compound, symmetry, system, theory, remark, effective mass of electrons [mₑ]
Sr₂Ag₂ZrS₅, C2/m, -, DFT (LDA), doubtful: the gap is so narrow that the bands may be inverted, 0.43
K₂BaCd₂Te₄, C2/m, -, hybrid DFT (HSE06), -, 0.22
ZrBrCl, P2₁/m, "free-standing 2D crystal, 2 layers", mBEEF, doubtful, 0.59
La₂SeF₂Cl₂, R3̄m, -, HISS, -, 0.60
TiRhCuSn, F4̄3m, -, HISS+SOC, doubtful: the gap is so narrow that the bands may be inverted, 1.09
Ba₂ZrMnO₆, Fm3̄m, -, DFT (r2SCAN), not the ground state; doubtful, 0.50
Cs₂PbF₂Cl₂, I4/mmm, -, MS-B86bl, -, 0.57
NaLi₂AgI₄, I4̄2m, -, SG4, -, 0.31
K₃Na₃Bi₂, P3m1, -, HSEsol, -, 0.06
InAt₃, C2/m, -, rVV10, doubtful, 0.08
Ba₈Sb₃AsH₄, I4mm, -, mBEEF, -, 0.29
BaSrIn4O8, Pm, -, DFT-PBEsol, -, 0.31
Cs₂SnZn₂Te₄, C2/m, -, DFT (LDA), doubtful, 0.37
germanium selenide, R3̄m, "free-standing 2D crystal, 4 layers", MVS, -, 0.28
Ga₂Al₃PSb₂As₂, C2, -, DFT-PBEsol, doubtful: it relaxed to a cell whose proportions differ from the given one's by over 8%, 0.11
Pb2Sn2Se2STe, Amm2, -, rVV10, doubtful, 0.31
KNaZnSe₂, C2/c, -, DFT-PBEsol, -, 0.21
AuGaTe₂, Ibam, "free-standing 2D crystal, 2 layers", SCAN, -, 0.15
Zr₂N₂O, I4/mmm, -, hybrid DFT (HSE06), doubtful, 0.35
Al₂TaNbO₈, P2, -, DFT (r2SCAN), -, 2.04
AuBO₂, C2/c, -, rev-vdW-DF2, -, 0.78
Sr₂ScBiO₆, P2₁/c, -, DFT-PBEsol, -, 0.65
Ti₂Si₃C₅, Cm, -, DFT-PBEsol, doubtful, 1.08
pyrite-type platinum diarsenide, -, -, DFT (r2SCAN), -, 0.12